DFT results

LDA gives a neutral Mg vacancy (site 3 of 3) in Mg3Zn3S4Te2 [P3m1] (36-atom cell) a calculated energy separation between the highest filled and lowest empty states of 0.000 eV.
HSE06 predicts that the (110) surface of Ta2VFe [P4/mmm] (8.7 Å film) has a calculated band gap of 0.00 eV.
r2SCAN predicts that VSn2 (0001) [P6_422] (film thickness 7.3 Å) has a net magnetization of 0.95 μ_B/atom.
PBEsol gives Pd incorporated on the Pt sublattice (next to 8 Fe, 1 Ni and 3 Pt) in Fe3Co2Pt4Ni [Pmm2] (1 in every 16 substituted) an a-axis lattice constant of 2.647 Å, a lattice constant b of 3.661 Å, a length of lattice vector c of 13.15 Å, an average bond length at the dopant site (12 nearest neighbors) of 2.636 Å and a relative change in volume per atom of -0.082 %.
r2SCAN predicts that Sr3SnGe2F18 [Immm] has an enthalpy of mixing ΔH_mix from the Fm-3m end members SrSnF6 and SrGeF6 of 4.140 meV atom⁻¹.
PBEsol predicts that a neutral vacancy on the La sublattice in La4Ge3 [I-43d] (supercell of 28 atoms) (remark: doubtful) has a mean density of states in a window of roughly ±0.4 eV centred on EF of 0.732 states/eV per atom.
PET-OMat-S (machine-learned potential) predicts that Ge substituting for Al in ZrCo2Al [Fm-3m] (1 in 8) has an energy of substitution of 0.35 eV.
HSE06 gives a neutral Y-on-Cu antisite in Y2Ni4CuP3 [P-4m2] (40-atom cell, from the pure elements) (remark: doubtful: it includes the strain energy of another functional's geometry) a formation enthalpy of 1.02 eV.
r2SCAN gives the (001) surface of GdVO4 [I41/a] (8.5 Å film) a calculated band gap of 3.12 eV.
r2SCAN predicts that a neutral Y-on-Li antisite in Cs2LiYI6 [Fm-3m] (40-atom supercell, referenced to the pure elements) has a formation enthalpy of 1.96 eV.
AM05 gives a neutral native N interstitial in ZrNb2MoN4 [P3m1] (supercell of 32 atoms) a mean density of states in a window of roughly ±0.4 eV centred on EF of 0.330 states/eV per atom.
r2SCAN gives Si substituting for Zn in Ti2ZnN [P63/mmc] (12.5% Si) a mean density of states in a window of roughly ±0.4 eV centred on EF of 0.449 states/eV per atom.
r2SCAN predicts that RhNiCu2 (11-20) [R-3m] (film thickness 5.1 Å) has a net magnetization of 0.41 μ_B/atom.
r²SCAN+rVV10 gives S incorporated on the Se sublattice (next to 1 Cr and 2 V) in V3CrSe8 [R-3m] (1 in every 16 substituted) (remark: doubtful: the cells may differ in a second way, such as a distortion that only some of them made, so their differences needn't come from the stated change) a mean density of states in a window of roughly ±0.4 eV centred on EF of 0.416 states/eV per atom, a spin polarization ratio near the Fermi energy of 66.39 %, a total spin moment ms of the cell of 10.81 μB and a largest on-site spin moment of 2.748 μB.
HSE06 predicts that LiCaGaF6 (11-20) [P312] (film thickness 5.1 Å) has an IP of 9.89 eV.
r²SCAN+rVV10 gives Co3Cu4 [R-3m] a mean density of states in a window of roughly ±0.4 eV centred on EF of 0.560 states/eV per atom, a spin polarization ratio near the Fermi energy of -50.79 % and a largest on-site spin moment of 1.946 μB.